Calculated properties

[G0W0@ωB97X-D3(BJ)//ωB97X-D3(BJ)] gaseous Ru(O2CH)2, name: bis(formato)ruthenium (remark: not checked against measurements): binding energy of occupied level 19 (counted from the highest, with levels of like energy grouped) = 34.0 eV
[G0W0@ωB97X-D3(BJ)//ωB97X-D3(BJ)] gaseous InMe(OiPr), name: isopropoxo(methyl)indium (remark: not checked against measurements): binding energy of occupied level 19 (counted from the highest, with levels of like energy grouped) = 24.4 eV, binding energy of occupied level 20 (counted from the highest, with levels of like energy grouped) = 29.3 eV
[G0W0@ωB97X-D3(BJ)//ωB97X-D3(BJ)] gaseous TaEtCl4, name: tetrachloro(ethyl)tantalum (remark: not checked against measurements): binding energy of occupied level 19 (counted from the highest, with levels of like energy grouped) = 25.0 eV, binding energy of occupied level 20 (counted from the highest, with levels of like energy grouped) = 25.5 eV
[G0W0@ωB97X-D3(BJ)//ωB97X-D3(BJ)] gaseous GeCl2(OtBu), name: (tert-butoxo)dichlorogermanium (remark: not checked against measurements): binding energy of occupied level 19 (counted from the highest, with levels of like energy grouped) = 15.9 eV, binding energy of occupied level 20 (counted from the highest, with levels of like energy grouped) = 16.2 eV, binding energy of occupied level 21 (counted from the highest, with levels of like energy grouped) = 17.2 eV, binding energy of occupied level 22 (counted from the highest, with levels of like energy grouped) = 19.4 eV, binding energy of occupied level 23 (counted from the highest, with levels of like energy grouped) = 22.8 eV, binding energy of occupied level 24 (counted from the highest, with levels of like energy grouped) = 24.9 eV
[G0W0@ωB97X-D3(BJ)//ωB97X-D3(BJ)] gaseous FeI2(CO), name: carbonyldiiodoiron (remark: not checked against measurements): binding energy of occupied level 19 (counted from the highest, with levels of like energy grouped) = 21.0 eV, binding energy of occupied level 20 (counted from the highest, with levels of like energy grouped) = 21.0 eV, binding energy of occupied level 21 (counted from the highest, with levels of like energy grouped) = 37.4 eV